Simulation summary

- CuPt-ordered Ga0.5Al0.5As: DFT-PBE (remark: doubtful) one-third of the trace of the high-frequency dielectric tensor 12.37
- LaPt3B (P6/mmm): DFT (r2SCAN) average DOS within approximately ±0.2 eV of the Fermi level 0.401 states/eV per atom